Simulation summary

Au3InAl(001) in P2_1/m, 16.1 Å thick film / r2SCAN meta-GGA / average DOS within approximately ±0.2 eV of the Fermi level: 0.284 states/eV per atom
Fe2Al(0001) in P-3m1, 10.2 Å thick film / HSE06 hybrid DFT / average DOS within approximately ±0.2 eV of the Fermi level: 0.298 states/eV per atom / electron spin polarization in an energy window around EF: -0.08 % / maximum atom-resolved spin moment: 2.938 Bohr magnetons
Rh3GeBi2 in Cmc21, (100) surface, 11.6 Å film / r²SCAN+D3(BJ) / average DOS within approximately ±0.2 eV of the Fermi level: 0.636 states/eV per atom
MoCo3 in Pmmn / optPBE-vdW / average DOS within approximately ±0.2 eV of the Fermi level: 0.912 states/eV per atom / electron spin polarization in an energy window around EF: -8.18 % / maximum atom-resolved spin moment: 0.750 Bohr magnetons
FeB4(010) in Pnnm, 10.5 Å thick film / r2SCAN meta-GGA / average DOS within approximately ±0.2 eV of the Fermi level: 0.269 states/eV per atom
YPdAuAg in I-4m2, (100) surface, 6.2 Å film / GGA-PBEsol / average DOS within approximately ±0.2 eV of the Fermi level: 0.738 states/eV per atom
Fe3Pt, (100)-oriented slab, roughly 7 Å in thickness, outermost Fe sites occupied by Mn / GGA-PBEsol / average DOS within approximately ±0.2 eV of the Fermi level: 0.912 states/eV per atom / electron spin polarization in an energy window around EF: -27.69 % / maximum atom-resolved spin moment: 3.861 Bohr magnetons
HfIrGe in P63mc / optB88-vdW / average DOS within approximately ±0.2 eV of the Fermi level: 0.616 states/eV per atom
Ta5Ru in P4/mmm / BLYP / average DOS within approximately ±0.2 eV of the Fermi level: 0.732 states/eV per atom
Fe3Co3Ni(110) in I4mm, 3.5 Å thick film / GGA-PBEsol / average DOS within approximately ±0.2 eV of the Fermi level: 1.146 states/eV per atom / electron spin polarization in an energy window around EF: -65.42 % / maximum atom-resolved spin moment: 2.861 Bohr magnetons
ordered Sr1.5Ca0.5Zn(110) in P4mm, 5.4 Å thick film / GGA-PBEsol / average DOS within approximately ±0.2 eV of the Fermi level: 1.131 states/eV per atom
PdAl4Si(110) in I4_1/amd, 8.4 Å thick film / DFT-LDA / average DOS within approximately ±0.2 eV of the Fermi level: 0.368 states/eV per atom